First-principles data

## loss of one H atom from adsorbed CH₃CH(CH₃)OH to the Mo(110) surface, leaving CH₃CH(CH₂)OH* and H*, at a chlorine precoverage of 8.0 atoms per nm², slab area 1.12 × 10⁻¹⁴ cm² per cell
harmonic transition-state theory on r2SCAN+rVV10//rev-vdW-DF2 results
remark: the same calculation in rev-vdW-DF2 missed its lab check on clean surfaces' barriers; the layer rearranges into a higher form than its reference, and a lower one may exist; the barrier may be too high, as the path starts above the reactants' lowest state; may be too fast, as any rise to the separated fragments isn't counted
base-10 logarithm of the forward reaction rate constant in s⁻¹ at 200 °C: -2.5
base-10 logarithm of the forward reaction rate constant in s⁻¹ at 300 °C: 0.1
base-10 logarithm of the forward reaction rate constant in s⁻¹ at 400 °C: 1.9

## Ir(CH₂CHCH₂)* + H* -> Ir* + CH₃CHCH₂* on iridium(100)
harmonic transition-state theory on optB88-vdW//rev-vdW-DF2 results
remark: the same calculation in rev-vdW-DF2 missed its lab check on barriers; the saddle is only one stage's, and another may be higher; DFT didn't follow the whole path; an earlier saddle may be higher
log10 of the forward rate constant in site⁻¹ s⁻¹ at 200 °C and unit coverages: 0.6
log10 of the forward rate constant in site⁻¹ s⁻¹ at 300 °C and unit coverages: 2.7
log10 of the forward rate constant in site⁻¹ s⁻¹ at 400 °C and unit coverages: 4.2
log10 of the site-normalized backward rate constant in s⁻¹ at unit coverages, 300 °C: 7.0

## dissociation of adsorbed cyclo[C(CHO)CHCHCHCH] into cyclo[C(CO)CHCHCHCH]* and H* on Rh(100)
harmonic transition-state theory on r2SCAN+rVV10//rev-vdW-DF2 results
remark: the same calculation in rev-vdW-DF2 missed its lab check on barriers
base-10 logarithm of the forward reaction rate constant in s⁻¹ at 200 °C: 6.7
base-10 logarithm of the forward reaction rate constant in s⁻¹ at 300 °C: 7.8
base-10 logarithm of the forward reaction rate constant in s⁻¹ at 400 °C: 8.6
log10 of the site-normalized backward rate constant in s⁻¹ at unit coverages, 300 °C: 6.8

## the reaction Zr(N(CH3)2)3(Cp)* → Zr(cyclo[CCHCHCHCH])(N(CH3)2)3* + H* on Al-terminated D023-ZrAl3(110)
harmonic transition-state theory on rev-vdW-DF2 results
remark: this method missed its lab check on barriers
base-10 logarithm of the forward reaction rate constant in s⁻¹ at 200 °C: 3.8
base-10 logarithm of the forward reaction rate constant in s⁻¹ at 300 °C: 5.5
base-10 logarithm of the forward reaction rate constant in s⁻¹ at 400 °C: 6.7
log10 of the site-normalized backward rate constant in s⁻¹ at unit coverages, 300 °C: -0.5
log10 of the reactive sticking probability at 300 °C: -2.3

## H-elimination step BH₂N(C(CH₃)(NCH₃))(CH₃)(ad) → BHN(C(CH₃)(NCH₃))(CH₃)(ad) + H(ad) on Ru(101̄1)
harmonic transition-state theory on r2SCAN+rVV10//rev-vdW-DF2 results
remark: the same calculation in rev-vdW-DF2 missed its lab check on barriers; a lower, chelated state may have been missed
base-10 logarithm of the forward reaction rate constant in s⁻¹ at 200 °C: 12.2
base-10 logarithm of the forward reaction rate constant in s⁻¹ at 300 °C: 12.4
base-10 logarithm of the forward reaction rate constant in s⁻¹ at 400 °C: 12.5